DFT results

Calculations on SrCd(TeO3)2 (P1) with DD-r2SCANH with spin-orbit coupling yield a bandgap difference (lowest direct − fundamental, DD-r2SCANH) of 0.14 eV. Calculations on scheelite-type LiBiF4 with DD-r2SCANH with spin-orbit coupling yield a bandgap difference (lowest direct − fundamental, DD-r2SCANH) of 0.27 eV. With DD-r2SCANH with spin-orbit coupling, we obtain for NaLiZnO2 (P3m1) a bandgap difference (lowest direct − fundamental, DD-r2SCANH) of 0.00 eV. With DD-r2SCANH with spin-orbit coupling, we obtain for PbZn(SCN)4 (C2) a bandgap difference (lowest direct − fundamental, DD-r2SCANH) of 0.03 eV. With DD-r2SCANH with spin-orbit coupling, we obtain for γ-TeO2 (P2_12_12_1) a bandgap difference (lowest direct − fundamental, DD-r2SCANH) of 0.22 eV. Calculations on Li2Al2SiS6 (Fdd2) with DD-r2SCANH yield a bandgap difference (lowest direct − fundamental, DD-r2SCANH) of 0.21 eV. With DD-r2SCANH with spin-orbit coupling, we obtain for TlBe2(BO3)F2 (R32) a bandgap difference (lowest direct − fundamental, DD-r2SCANH) of 0.94 eV. With DD-r2SCANH with spin-orbit coupling, we obtain for BaO (F-43m) a bandgap difference (lowest direct − fundamental, DD-r2SCANH) of 1.36 eV. With DD-r2SCANH with spin-orbit coupling, we obtain for RbZn2AsTe (I4mm) a bandgap difference (lowest direct − fundamental, DD-r2SCANH) of 0.05 eV. Calculations on Tl4Sn2SiO3(PO4)2 (P21) with DD-r2SCANH with spin-orbit coupling yield a bandgap difference (lowest direct − fundamental, DD-r2SCANH) of 0.02 eV. Calculations on LiAlW2N4 (P-3m1) with DD-r2SCANH with spin-orbit coupling yield a bandgap difference (lowest direct − fundamental, DD-r2SCANH) of 0.33 eV. With DD-r2SCANH with spin-orbit coupling, we obtain for HgZn(SCN)4 (I-4) a bandgap difference (lowest direct − fundamental, DD-r2SCANH) of 0.32 eV. With DD-r2SCANH, we obtain for lithium niobate-type MgTiO3 a bandgap difference (lowest direct − fundamental, DD-r2SCANH) of 0.20 eV. With DD-r2SCANH with spin-orbit coupling, we obtain for SnGeF4 (P2_1) a bandgap difference (lowest direct − fundamental, DD-r2SCANH) of 0.52 eV. Calculations on NaBF4 (I4_1/a) with DD-r2SCANH yield a bandgap difference (lowest direct − fundamental, DD-r2SCANH) of 0.12 eV. With DD-r2SCANH with spin-orbit coupling, we obtain for ZnGa3TiN5 (C222_1) a bandgap difference (lowest direct − fundamental, DD-r2SCANH) of 0.08 eV. With DD-r2SCANH with spin-orbit coupling, we obtain for Cs2BrCl5 (P2_1/m) a bandgap difference (lowest direct − fundamental, DD-r2SCANH) of 0.03 eV. Calculations on tetragonal GeS2 (I-42d) with DD-r2SCANH with spin-orbit coupling yield a bandgap difference (lowest direct − fundamental, DD-r2SCANH) of 0.33 eV. With DD-r2SCANH with spin-orbit coupling, we obtain for Rb2BaCeO4 (C2/m) a bandgap difference (lowest direct − fundamental, DD-r2SCANH) of 0.12 eV. Calculations on MgCd4Se5 (I-4) with DD-r2SCANH with spin-orbit coupling yield a bandgap difference (lowest direct − fundamental, DD-r2SCANH) of 0.00 eV. With DD-r2SCANH, we obtain for NaBe4P3 (R-3m) a bandgap difference (lowest direct − fundamental, DD-r2SCANH) of 1.37 eV. Calculations on Sr2H3I (P-3m1) with DD-r2SCANH with spin-orbit coupling yield a bandgap difference (lowest direct − fundamental, DD-r2SCANH) of 0.63 eV. With DD-r2SCANH with spin-orbit coupling, we obtain for KNbSe2 (P6_3/mmc) a bandgap difference (lowest direct − fundamental, DD-r2SCANH) of 0.19 eV. Calculations on Ba3Ti3O6(BO3)2 (P31m) with DD-r2SCANH with spin-orbit coupling yield a bandgap difference (lowest direct − fundamental, DD-r2SCANH) of 0.46 eV.